HSE06 on r2SCAN geometries run on amorphous InGaZnO4 of low density (5.53 g/cm³), In atom (with a share of the trapped electrons; neighbours O at 2.07, 2.22, 2.32, 2.58 and 2.60 Å; nearest metal Ga at 2.69 Å; 1.82 Å from the defect) at an O vacancy (charge 0; the missing O was bonded to 2 In and 1 Ga; nearest metals Ga at 1.2 Å, In at 1.8 Å, In at 2.6 Å, Ga at 3.3 Å and Zn at 3.6 Å) (remark: such values missed their lab check, which had only other elements; a learned potential made the glass) finished: ¹¹⁵In quadrupole coupling C_Q (eQV_zz/h) = -403 MHz, EFG tensor asymmetry = 0.64
LAK on r2SCAN geometries run on amorphous In-Ga-Zn-O (In:Ga:Zn = 1:3:2), In atom (bonded to 4 O at 2.01 to 2.12 Å), defect-free, melt-quenched sample 1 (remark: such values missed their lab check, which had only other elements; a learned potential made the glass) finished: ¹¹⁵In quadrupole coupling C_Q (eQV_zz/h) = -274 MHz
LAK on r2SCAN geometries run on amorphous In-Ga-Zn-O (In:Ga:Zn = 1:1:2), In atom (bonded to 5 O; to 6 O without the defect; 3.66 Å from the defect) at an O vacancy (charge +2; the missing O was bonded to 2 In and 2 Zn; nearest metals Zn at 2.1 Å, In at 2.1 Å, In at 2.5 Å, Zn at 2.7 Å and Zn at 3.3 Å) (remark: such values missed their lab check, which had only other elements; a learned potential made the glass) finished: ¹¹⁵In quadrupole coupling C_Q (eQV_zz/h) = -147 MHz
DFT (r2SCAN) run on amorphous In-Ga-Zn-O (In:Ga:Zn = 5:1:3), In atom (bonded to 6 O at 2.02 to 2.28 Å), defect-free, melt-quenched sample 1 (remark: such values missed their lab check, which had only other elements; a learned potential made the glass; the sign means little, as η is near 1) finished: ¹¹⁵In quadrupole coupling C_Q (eQV_zz/h) = -159 MHz, EFG tensor asymmetry = 0.92
DFT (r2SCAN) run on amorphous In-Ga mixed oxide with a molar In-to-Ga ratio of 1:1, In atom (bonded to 5 O; 3.35 Å from the defect) at an O vacancy holding two H (charge +2; as one H on metal and a hydroxyl; the missing O was bonded to 1 In and 2 Ga; nearest metals In at 2.0 Å, Ga at 2.2 Å, Ga at 2.2 Å, Ga at 3.2 Å and In at 3.3 Å) (remark: such values missed their lab check, which had only other elements; a learned potential made the glass; the structure isn't a minimum in HSE06) finished: ¹¹⁵In quadrupole coupling C_Q (eQV_zz/h) = -232 MHz, EFG tensor asymmetry = 0.26
DFT (r2SCAN) run on amorphous In-Ga-Zn-O (In:Ga:Zn = 3:1:1), In atom (bonded to 5 O; to 6 O without the defect; 3.02 Å from the defect) at an O vacancy (charge +2; the missing O was bonded to 2 In and 2 Zn; nearest metals In at 2.0 Å, Zn at 2.3 Å, Zn at 2.3 Å, In at 3.0 Å and Zn at 3.4 Å) (remark: such values missed their lab check, which had only other elements; a learned potential made the glass; includes a lasting rearrangement of the glass) finished: ¹¹⁵In quadrupole coupling C_Q (eQV_zz/h) = -108 MHz, EFG tensor asymmetry = 0.49
DFT (r2SCAN) run on amorphous In-Ga-Zn-O (In:Ga:Zn = 5:1:6), In atom (bonded to 6 O; 2.24 Å from the defect) at interstitial H (charge -1; as a hydroxyl; nearest metals In at 2.2 Å, Zn at 2.4 Å, Zn at 2.5 Å, In at 2.5 Å and In at 2.9 Å) (remark: such values missed their lab check, which had only other elements; a learned potential made the glass; metals trap two of the electrons, and in HSE06 such forms are almost never as stable as charge +1; includes a lasting rearrangement of the glass) finished: ¹¹⁵In quadrupole coupling C_Q (eQV_zz/h) = 150 MHz, EFG tensor asymmetry = 0.63
LAK on r2SCAN geometries run on amorphous In-Ga-Zn-O (In:Ga:Zn = 1:3:6), In atom (bonded to 6 O; 2.55 Å from the defect) at an O vacancy holding one H (charge -1; as H on metal; the missing O was bonded to 2 In, 1 Ga and 1 Zn; nearest metals In at 2.0 Å, Zn at 2.0 Å, Ga at 2.5 Å, In at 2.6 Å and Zn at 3.1 Å) (remark: such values missed their lab check, which had only other elements; a learned potential made the glass; the structure isn't a minimum in HSE06; metals trap two of the electrons, and in HSE06 such forms are almost never as stable as charge +1; includes a lasting rearrangement of the glass) finished: ¹¹⁵In quadrupole coupling C_Q (eQV_zz/h) = 184 MHz
DFT (r2SCAN) run on amorphous In-Ga-Zn-O (In:Ga:Zn = 2:1:1), In atom (bonded to 6 O at 2.14 to 2.28 Å), defect-free, melt-quenched sample 3 (remark: such values missed their lab check, which had only other elements; a learned potential made the glass) finished: ¹¹⁵In quadrupole coupling C_Q (eQV_zz/h) = 173 MHz, EFG tensor asymmetry = 0.31
LAK on r2SCAN geometries run on amorphous In-Ga-Zn oxide (In:Ga:Zn = 1:2:1), In atom (bonded to 6 O at 2.10 to 2.46 Å), defect-free, quenched sample 4 (remark: such values missed their lab check, which had only other elements; a learned potential made the glass) finished: ¹¹⁵In quadrupole coupling C_Q (eQV_zz/h) = -216 MHz
LAK on r2SCAN geometries run on amorphous In-Zn mixed oxide with a molar In-to-Zn ratio of 5:1, In atom (bonded to 6 O at 2.14 to 2.29 Å), defect-free, melt-quenched sample 1 (remark: such values missed their lab check, which had only other elements; a learned potential made the glass) finished: ¹¹⁵In quadrupole coupling C_Q (eQV_zz/h) = 208 MHz
HSE06 on r2SCAN geometries run on amorphous In-Zn oxide (In:Zn = 1:2), In atom (bonded to 5 O; 3.91 Å from the defect) (the higher in coupling of 2 such) at an O vacancy (charge 0; the missing O was bonded to 2 In and 3 Zn; nearest metals Zn at 2.0 Å, In at 2.0 Å, Zn at 2.1 Å, In at 2.2 Å and Zn at 2.5 Å) (remark: such values missed their lab check, which had only other elements; a learned potential made the glass; it may ionize in a larger cell) finished: ¹¹⁵In quadrupole coupling C_Q (eQV_zz/h) = 182 MHz
LAK on r2SCAN geometries run on amorphous In-Ga mixed oxide with a molar In-to-Ga ratio of 3:1, In atom (bonded to 7 O; to 6 O without the defect; 3.54 Å from the defect) at interstitial H (charge -1; as a hydroxyl; nearest metals In at 2.6 Å, In at 2.6 Å, In at 2.6 Å, In at 2.8 Å and In at 3.1 Å) (remark: such values missed their lab check, which had only other elements; a learned potential made the glass; it may ionize in a larger cell; metals trap two of the electrons, and in HSE06 such forms are almost never as stable as charge +1; includes a lasting rearrangement of the glass) finished: ¹¹⁵In quadrupole coupling C_Q (eQV_zz/h) = 155 MHz
LAK on r2SCAN geometries run on amorphous In-Ga-Zn-O (In:Ga:Zn = 10:1:1), In atom (bonded to 5 O; 2.79 Å from the defect) at an O vacancy holding one H (charge -1; as H on metal; the missing O was bonded to 3 In; nearest metals Ga at 1.6 Å, In at 2.1 Å, In at 2.1 Å, In at 2.2 Å and In at 3.9 Å) (remark: such values missed their lab check, which had only other elements; a learned potential made the glass; it may ionize in a larger cell; metals trap two of the electrons, and in HSE06 such forms are almost never as stable as charge +1) finished: ¹¹⁵In quadrupole coupling C_Q (eQV_zz/h) = -173 MHz
HSE06 on r2SCAN geometries run on amorphous In-Zn mixed oxide with a molar In-to-Zn ratio of 1:1, In atom (bonded to 5 O and 1 H; to 5 O without the defect; 1.98 Å from the defect) at an O vacancy holding two H (charge 0; as two H on metals; the missing O was bonded to 3 In and 1 Zn; nearest metals Zn at 1.9 Å, In at 2.1 Å, In at 2.2 Å, In at 2.7 Å and Zn at 3.2 Å) (remark: such values missed their lab check, which had only other elements; a learned potential made the glass) finished: ¹¹⁵In quadrupole coupling C_Q (eQV_zz/h) = 248 MHz
DFT (r2SCAN) run on amorphous In₂O₃, In atom (neighbours O at 2.05, 2.14, 2.15, 2.35 and 2.55 Å; H at 1.84 Å; nearest metal In at 3.18 Å; 1.84 Å from the defect) at interstitial H (charge -1; as H on metal; nearest metals In at 1.8 Å, In at 2.0 Å, In at 2.8 Å, In at 3.2 Å and In at 3.3 Å) (remark: such values missed their lab check, which had only other elements; a learned potential made the glass; usually not the lowest form at this charge; the sign means little, as η is near 1) finished: ¹¹⁵In quadrupole coupling C_Q (eQV_zz/h) = 268 MHz, EFG tensor asymmetry = 0.99